Task: estimate the PBE result for a 2D sheet of GeTiO₃ [R3̄] (2L).
Answer: electron affinity 3.9 eV

Task: estimate the HSE06@PBE result for a (0001)-cut slab of germanium nitride (~8 Å thick, outermost N replaced by As).
Answer: electron affinity 4.3 eV

Q: What does PBEsol give for a (112̄0)-oriented TiBi₂MgO₆ surface [R3̄] (d_slab = 11.3 Å)?
A: The electron affinity is 3.8 eV.

Q: What does r²SCAN give for a (112̄0)-oriented B₂NP surface [P3m1] (d_slab = 8.6 Å)?
A: The electron affinity is 3.7 eV.

Q: What does vdW-DF give for a 2D sheet of 6H-cadmium iodide [P3̄m1] (2L)?
A: The electron affinity is 4.2 eV.

Task: estimate the PBE result for a (110)-oriented InScN₂ surface [P4/mmm] (d_slab = 4.6 Å).
Answer: electron affinity 3.8 eV

Q: What does HSE06 give for a sheet of Li4OI2?
A: The electron affinity is 1.3 eV.

Q: What does BLYP give for a (112̄0)-oriented rhombohedral aluminum carbide surface [R3̄m] (d_slab = 6.7 Å)?
A: The electron affinity is 2.8 eV.

Task: estimate the PBE0@PBE result for a sheet of InGaSSe [R3m] (2 layers) (remark: doubtful).
Answer: electron affinity 3.4 eV

Task: estimate the PBE result for a (112̄0)-oriented KNaCl₂ surface [R3̄m] (d_slab = 4.3 Å).
Answer: electron affinity 1.7 eV

Task: estimate the PBEsol result for a (010)-oriented ZnMgO₂ surface [Pmc2₁] (d_slab = 5.6 Å).
Answer: electron affinity 3.3 eV

Task: estimate the LDA result for a 2D sheet of MoWS₂Te₂ [Cm] (2L).
Answer: electron affinity 4.2 eV

Q: What does LDA give for a 2D sheet of MoSeTe [P3̄m1] (1 ML) (remark: doubtful)?
A: The electron affinity is 4.3 eV.

Task: estimate the PBE0@PBE result for a (112̄0)-oriented Cd₂CaP₂ surface [P3̄m1] (d_slab = 6.5 Å).
Answer: electron affinity 3.4 eV

Q: What does PBE give for a (0001)-oriented α-quartz germanium dioxide surface (d_slab = 9.6 Å)?
A: The electron affinity is 4.8 eV.

Task: estimate the HSE06@PBE result for a sheet of SnGeS2Se2 [Pm] (1 layer) (remark: doubtful).
Answer: electron affinity 5.6 eV

Task: estimate the PBE0@PBE result for a neutral selenium antisite on the tellurium site (next to 1 Bi and 2 Sb) in a sheet of Bi₂Sb₂SeTe₅ (20-atom supercell) (remark: doubtful).
Answer: electron affinity 4.3 eV

Q: What does HSE06@PBE give for the (010) surface of Ga2GeSiO7 [Cm] (12.2 Å film)?
A: The electron affinity is 5.0 eV.

Q: What does HSE06 give for the (100) surface of LiBGeO4 [I-4] (4.5 Å film)?
A: The electron affinity is 4.5 eV.

Task: estimate the PBEsol result for the (010) surface of Ga3AsSb2 [Imm2] (12.7 Å film).
Answer: electron affinity 4.3 eV

Task: estimate the PBE result for a (112̄0)-oriented CdMgS₂ surface [P3m1] (d_slab = 12.2 Å).
Answer: electron affinity 4.0 eV

Task: estimate the r²SCAN result for a (110)-oriented tin dioxide surface [I4̄2d] (d_slab = 8.3 Å).
Answer: electron affinity 6.5 eV
Experiment gives SnO2 (P42/mnm) an electron affinity of 4.8 eV.

Task: estimate the PBE result for the (10-10) surface of TiSiC2 [P63mc] (13.8 Å film).
Answer: electron affinity 3.0 eV

Q: What does PBE give for the (100) surface of Cs2PdI6 [I4/mmm] (4.6 Å film)?
A: The electron affinity is 4.8 eV.